Computed values

Calculations on neutral Li at an interstitial site in hexagonal lanthanum(III) chloride (supercell of 24 atoms, under lanthanum-rich conditions) with GGA-PBE yield a formation energy of -0.08 eV.

Calculations on a neutral Zn vacancy (site 1 of 3) in orthorhombic Zn2MgO3 (space group No. 25) (24-atom supercell, elemental reference states) with MACE-MPA-0 (machine-learned potential) yield a formation energy of 4.91 eV.

With r²SCAN, we obtain for a neutral Ni vacancy (site 1 of 2) in orthorhombic Ni2Si (dinickel silicide) (space group No. 62) (supercell of 24 atoms, under silicon-rich conditions) (remark: doubtful: it includes the strain energy of another functional's geometry) a formation energy of 0.40 eV.

Calculations on neutral Se on the S site in hexagonal MoWS2Se2 (space group No. 187) (24-atom supercell, elemental reference states) with DFT-LDA (remark: doubtful: it includes the strain energy of another functional's geometry) yield a formation energy of 0.56 eV.

With MACE-MPA-0 (machine-learned potential), we obtain for a neutral Ti vacancy (site 2 of 2) in monoclinic ordered Zr0.5Ti0.5N (space group No. 12) (24-atom supercell, elemental reference states) a formation energy of 2.98 eV.

Calculations on neutral W on the Te site (site 2 of 4) in trigonal MoW3Se4Te4 (space group No. 156) (36-atom supercell, elemental reference states) with optB88-vdW (remark: doubtful: it includes the strain energy of another functional's geometry) yield a formation energy of 3.47 eV.

With PET-OMat-S (machine-learned potential), we obtain for a neutral As-on-Al antisite in Al2PAs (space group P-4m2) (32-atom cell, from the pure elements) a formation energy of 2.30 eV.

Calculations on a neutral Te vacancy (site 5 of 7) in triclinic Ge2Sb4SeTe7 (space group No. 1) (28-atom supercell, elemental reference states) with rVV10 yield a formation energy of 1.41 eV.